Within r2SCAN+rVV10, the sodium scandium chloride NaScCl4 (Pbcn) is found to have a one-dimensional rms displacement of Na atoms at 0 K of 0.076 Å, a one-dimensional rms displacement of Sc atoms at 0 K of 0.051 Å and a one-dimensional rms displacement of Cl atoms at 0 K of 0.064 Å.
Within r2SCAN+rVV10, GaSr2SiP (P21/m) is found to have a one-dimensional rms displacement of Sr atoms at 0 K of 0.046 Å, a one-dimensional rms displacement of Ga atoms at 0 K of 0.046 Å, a one-dimensional rms displacement of Si atoms at 0 K of 0.058 Å and a one-dimensional rms displacement of P atoms at 0 K of 0.053 Å.
CdBaSbF (P4/nmm) was studied in r2SCAN+rVV10, where its one-dimensional rms displacement of Ba atoms at 0 K equals 0.040 Å, its one-dimensional rms displacement of Cd atoms at 0 K equals 0.045 Å, its one-dimensional rms displacement of Sb atoms at 0 K equals 0.041 Å and its one-dimensional rms displacement of F atoms at 0 K equals 0.068 Å.
Within r2SCAN, the bismuth magnesium oxide BiMgO3 (R3) is found to have a one-dimensional rms displacement of Bi atoms at 0 K of 0.029 Å, a one-dimensional rms displacement of Mg atoms at 0 K of 0.052 Å and a one-dimensional rms displacement of O atoms at 0 K of 0.058 Å.
Within r2SCAN+U, manganese orthotellurate (Mn3TeO6) (R-3) is found to have a one-dimensional rms displacement of Mn atoms at 0 K of 0.043 Å, a one-dimensional rms displacement of Te atoms at 0 K of 0.029 Å and a one-dimensional rms displacement of O atoms at 0 K of 0.057 Å.
MnZr4(PO4)6 (R-3) was studied in r2SCAN+U, where its one-dimensional rms displacement of Mn atoms at 0 K equals 0.053 Å, its one-dimensional rms displacement of Zr atoms at 0 K equals 0.034 Å, its one-dimensional rms displacement of P atoms at 0 K equals 0.040 Å and its one-dimensional rms displacement of O atoms at 0 K equals 0.062 Å.
the bismuth rhodium oxide BiRhO3 (R3c) was studied in r2SCAN, where its one-dimensional rms displacement of Bi atoms at 0 K equals 0.031 Å, its one-dimensional rms displacement of Rh atoms at 0 K equals 0.030 Å and its one-dimensional rms displacement of O atoms at 0 K equals 0.055 Å.
Within r2SCAN+rVV10, palladium dioxide (PdO2) (P63mc) is found to have a one-dimensional rms displacement of Pd atoms at 0 K of 0.030 Å and a one-dimensional rms displacement of O atoms at 0 K of 0.050 Å.
Within r2SCAN, the lanthanum yttrium oxide La3Y13O24 (C2) is found to have a one-dimensional rms displacement of La atoms at 0 K of 0.032 Å, a one-dimensional rms displacement of Y atoms at 0 K of 0.034 Å and a one-dimensional rms displacement of O atoms at 0 K of 0.056 Å.
CoFeO5P (Pnma) was studied in r2SCAN+U, where its one-dimensional rms displacement of Co atoms at 0 K equals 0.041 Å, its one-dimensional rms displacement of Fe atoms at 0 K equals 0.040 Å, its one-dimensional rms displacement of P atoms at 0 K equals 0.039 Å and its one-dimensional rms displacement of O atoms at 0 K equals 0.057 Å.
Within r2SCAN+rVV10, BaCaMgSbP (Cmc21) is found to have a one-dimensional rms displacement of Ba atoms at 0 K of 0.042 Å, a one-dimensional rms displacement of Ca atoms at 0 K of 0.054 Å, a one-dimensional rms displacement of Mg atoms at 0 K of 0.059 Å, a one-dimensional rms displacement of Sb atoms at 0 K of 0.039 Å and a one-dimensional rms displacement of P atoms at 0 K of 0.055 Å.
the silver cobalt fluoride AgCo2F6 (P-1) was studied in r2SCAN+U, where its one-dimensional rms displacement of Ag atoms at 0 K equals 0.039 Å, its one-dimensional rms displacement of Co atoms at 0 K equals 0.044 Å and its one-dimensional rms displacement of F atoms at 0 K equals 0.066 Å.
Within r2SCAN, spinel Sc2ZnSe4 is found to have a one-dimensional rms displacement of Zn atoms at 0 K of 0.048 Å, a one-dimensional rms displacement of Sc atoms at 0 K of 0.048 Å and a one-dimensional rms displacement of Se atoms at 0 K of 0.042 Å.
Within r2SCAN, barium hydroxybromide (Ba(OH)Br) (Pnma) is found to have a one-dimensional rms displacement of Ba atoms at 0 K of 0.045 Å, a one-dimensional rms displacement of O atoms at 0 K of 0.070 Å, a one-dimensional rms displacement of H atoms at 0 K of 0.169 Å and a one-dimensional rms displacement of Br atoms at 0 K of 0.055 Å.
Within r2SCAN, yttrium oxytelluride (Y2O2Te) (Fddd) is found to have a one-dimensional rms displacement of Y atoms at 0 K of 0.038 Å, a one-dimensional rms displacement of O atoms at 0 K of 0.055 Å and a one-dimensional rms displacement of Te atoms at 0 K of 0.038 Å.
the yttrium copper manganese telluride YCuMnTe3 (Cmcm) was studied in r2SCAN+rVV10, where its one-dimensional rms displacement of Y atoms at 0 K equals 0.044 Å, its one-dimensional rms displacement of Cu atoms at 0 K equals 0.053 Å, its one-dimensional rms displacement of Mn atoms at 0 K equals 0.053 Å and its one-dimensional rms displacement of Te atoms at 0 K equals 0.041 Å.
Within r2SCAN, maleevite (BaSi2B2O8) is found to have a one-dimensional rms displacement of Ba atoms at 0 K of 0.037 Å, a one-dimensional rms displacement of Si atoms at 0 K of 0.039 Å, a one-dimensional rms displacement of B atoms at 0 K of 0.050 Å and a one-dimensional rms displacement of O atoms at 0 K of 0.055 Å.
Cs2SiSe4 (C2/m) was studied in r2SCAN+rVV10, where its one-dimensional rms displacement of Cs atoms at 0 K equals 0.051 Å, its one-dimensional rms displacement of Si atoms at 0 K equals 0.052 Å and its one-dimensional rms displacement of Se atoms at 0 K equals 0.051 Å.
Lu2O4 (C2/m) was studied in r2SCAN, where its one-dimensional rms displacement of Lu atoms at 0 K equals 0.028 Å and its one-dimensional rms displacement of O atoms at 0 K equals 0.053 Å.
the lanthanum niobium oxide La6NbO12 (R-3) was studied in r2SCAN, where its one-dimensional rms displacement of La atoms at 0 K equals 0.035 Å, its one-dimensional rms displacement of Nb atoms at 0 K equals 0.034 Å and its one-dimensional rms displacement of O atoms at 0 K equals 0.061 Å.
Ba2SrF8 (C2/m) was studied in r2SCAN, where its one-dimensional rms displacement of Ba atoms at 0 K equals 0.038 Å, its one-dimensional rms displacement of Sr atoms at 0 K equals 0.044 Å and its one-dimensional rms displacement of F atoms at 0 K equals 0.070 Å.
Within r2SCAN, Tb2O7Se2 (P42/ncm) is found to have a one-dimensional rms displacement of Tb atoms at 0 K of 0.031 Å, a one-dimensional rms displacement of Se atoms at 0 K of 0.036 Å and a one-dimensional rms displacement of O atoms at 0 K of 0.058 Å.
Within r2SCAN, WPr3O6Cl3 (P63/m) is found to have a one-dimensional rms displacement of Pr atoms at 0 K of 0.033 Å, a one-dimensional rms displacement of W atoms at 0 K of 0.026 Å, a one-dimensional rms displacement of O atoms at 0 K of 0.054 Å and a one-dimensional rms displacement of Cl atoms at 0 K of 0.053 Å.
orthorhombic calcium silicon nitride was studied in r2SCAN, where its one-dimensional rms displacement of Ca atoms at 0 K equals 0.051 Å, its one-dimensional rms displacement of Si atoms at 0 K equals 0.039 Å and its one-dimensional rms displacement of N atoms at 0 K equals 0.055 Å.
Within r2SCAN, RbNdO2 (R-3m) is found to have a one-dimensional rms displacement of Rb atoms at 0 K of 0.049 Å, a one-dimensional rms displacement of Nd atoms at 0 K of 0.033 Å and a one-dimensional rms displacement of O atoms at 0 K of 0.060 Å.
Ba2PtZrO6 (Fm-3m) was studied in r2SCAN, where its one-dimensional rms displacement of Ba atoms at 0 K equals 0.035 Å, its one-dimensional rms displacement of Pt atoms at 0 K equals 0.023 Å, its one-dimensional rms displacement of Zr atoms at 0 K equals 0.031 Å and its one-dimensional rms displacement of O atoms at 0 K equals 0.057 Å.
BaAg intermetallic (Pnma) was studied in r2SCAN, where its one-dimensional rms displacement of Ba atoms at 0 K equals 0.046 Å and its one-dimensional rms displacement of Ag atoms at 0 K equals 0.051 Å.
Within r2SCAN+rVV10, ordered MoTe1.5Se0.5 (P3m1) is found to have a one-dimensional rms displacement of Mo atoms at 0 K of 0.033 Å, a one-dimensional rms displacement of Te atoms at 0 K of 0.034 Å and a one-dimensional rms displacement of Se atoms at 0 K of 0.038 Å.
ordered LiTa0.125Nb0.875O3 (R3) was studied in r2SCAN, where its one-dimensional rms displacement of Li atoms at 0 K equals 0.089 Å, its one-dimensional rms displacement of Ta atoms at 0 K equals 0.028 Å, its one-dimensional rms displacement of Nb atoms at 0 K equals 0.032 Å and its one-dimensional rms displacement of O atoms at 0 K equals 0.056 Å.
MgFeIrO6 (P-31c) was studied in r2SCAN+U, where its one-dimensional rms displacement of Mg atoms at 0 K equals 0.050 Å, its one-dimensional rms displacement of Fe atoms at 0 K equals 0.042 Å, its one-dimensional rms displacement of Ir atoms at 0 K equals 0.025 Å and its one-dimensional rms displacement of O atoms at 0 K equals 0.053 Å.
Within r2SCAN+rVV10, Cs2HgSe2 (Pbam) is found to have a one-dimensional rms displacement of Cs atoms at 0 K of 0.052 Å, a one-dimensional rms displacement of Hg atoms at 0 K of 0.046 Å and a one-dimensional rms displacement of Se atoms at 0 K of 0.054 Å.
Within r2SCAN, Mg3Ti2Al18 intermetallic (Fd-3m) is found to have a one-dimensional rms displacement of Mg atoms at 0 K of 0.067 Å, a one-dimensional rms displacement of Ti atoms at 0 K of 0.037 Å and a one-dimensional rms displacement of Al atoms at 0 K of 0.055 Å.